First-principles data

r²SCAN+rVV10 predicts that KAsF6 in R3m has a ρ of 2.94 g/cm³ and a cohesive energy of 3.81 eV per atom.
HSE06 hybrid DFT predicts that KNa$_{3}$H$_{4}$ in Pm$\bar{3}$m, no. 221 has a calculated electronic band gap of 3.96 eV.
r²SCAN, harmonic gives stannite Cu2HgSnSe4 in I-42m (element: Cu) a lowest zone-center optical phonon frequency from r2SCAN (imaginary modes shown as negative) of 36 1/cm, a highest q = 0 phonon frequency from the analytic part of the r2SCAN dynamical matrix of 229 1/cm, a lowest wavenumber of the cell-doubling phonons calculated with r2SCAN (negative if imaginary) of 28 1/cm, a frequency of the most unstable phonon mode from r2SCAN (negative, or 0 if all modes are stable) of 0 1/cm, a max. phonon freq. (r2SCAN) of 234 1/cm and a mean phonon wavenumber at the r²SCAN level of 127 1/cm.
r²SCAN, of the electrons alone, at long wavelengths predicts that ZrBr$_{4}$ in P2/c, no. 13 has a birefringence Δn of 0.140 and a refractive index n of 1.967.
r2SCAN meta-GGA predicts that NbPS in Immm, no. 71 has a ρ$_{ph}$(300 K) along the best-conducting direction (r2SCAN) of 79.07 micro-ohm cm.
DD-r²SCANH with spin-orbit coupling gives Li$_{2}$BaSrSb$_{2}$ in P6$_{3}$/mmc, no. 194 a calculated electronic band gap of 1.33 eV.
r2SCAN meta-GGA predicts that Mg$_{5}$InGa in P4/mmm, no. 123 has a formation energy ΔE$_{cp}$ relative to the most competing phases of 1 meV/atom and a density of states at the Fermi energy of 0.30 per eV per atom.
a constant relaxation time in r²SCAN with spin-orbit coupling gives ThMgH6 in R-3m (temperature: 600, doping: 21) a Seebeck coefficient at 600 K and an electron concentration of 10²¹ cm⁻³ in the constant relaxation time approximation of -127 uV/K and a thermoelectric power for 10²¹ holes/cm³ at 600 K assuming a constant relaxation time of 209 uV/K.
rev-vdW-DF2 predicts that NaBBr₄ in #63 has a ρ of 3.41 g/cm³.
DFT (PBEsol) predicts that Cs6CdC48 in Cmmm (wavelength: 633, thickness: 10) has a redness (a*) of 47, a b* of 7, a chroma √(a*² + b*²) of 47, a solar absorptance of a flat surface of 55 %, a visible light transmittance of a film 10 nm thick of 93 % and a width of the hyperbolic energy window of 1.11 eV.
r2SCAN meta-GGA predicts that Rh$_{6}$CdAs$_{4}$ in P$\bar{6}$m2, no. 187 has a ρ of 10.17 g/cm³, a formation energy ΔE$_{cp}$ relative to the most competing phases of 14 meV/atom, a cohesive energy of 4.59 eV per atom and a density of states at the Fermi energy of 0.39 per eV per atom.
the Wannier-Mott model (on r²SCAN's masses and permittivity) gives HgBe$_{2}$S$_{3}$ in Cmc2$_{1}$, no. 36 an a$_{exc}$ (Wannier-Mott) of 13.6 Å and a Wannier–Mott exciton Rydberg energy Ry* of 0.087 eV.